Computed values

PBE0-D4//rev-vdW-DF2 gives the vaporization of 1/4 Ta4Cl16F4(s) as TaCl4F(g) (molecular crystal, space group I-4, Z = 1 in the primitive cell) (remark: the same calculation in rev-vdW-DF2 missed its lab check on differences between like compounds) a sublimation energy excluding zero-point and thermal contributions of 89.0 kJ mol⁻¹ and a subl. enthalpy (298 K) of 84.4 kJ mol⁻¹.
r2SCAN+rVV10//rev-vdW-DF2 gives the sublimation Ga3(NMe2)3H6(s) → Ga3(NMe2)3H6(g) (crystal of discrete molecules packed in P21/c, 4 f.u. in the primitive cell) (remark: the same calculation in rev-vdW-DF2 missed its lab check on differences between like compounds) a sublimation energy excluding zero-point and thermal contributions of 93.1 kJ mol⁻¹ and a subl. enthalpy (298 K) of 89.5 kJ mol⁻¹.
r2SCAN-D4//rev-vdW-DF2 predicts that the sublimation In2(dmap)2(Me)4(s) → In2(dmap)2(Me)4(g) (molecular crystal, space group P21/c, 4 formula units per primitive cell, an ordered model of a disordered crystal) (remark: the same calculation in rev-vdW-DF2 missed its lab check on differences between like compounds) has a sublimation energy excluding zero-point and thermal contributions of 114.1 kJ mol⁻¹, a Δ_subH at 298 K (approximated by static Δ_subE − 2RT) of 109.1 kJ mol⁻¹ and a DFT-D4 dispersion term in the electronic sublimation energy of 75.5 kJ mol⁻¹.
r2SCAN+rVV10//rev-vdW-DF2 gives solid Cu(hfac)2 (molecular crystal, space group P-1, 1 formula unit per primitive cell) (remark: the same calculation in rev-vdW-DF2 missed its lab check on differences between like compounds) a sublimation energy excluding zero-point and thermal contributions of 144.7 kJ mol⁻¹ and a subl. enthalpy (298 K) of 138.9 kJ mol⁻¹.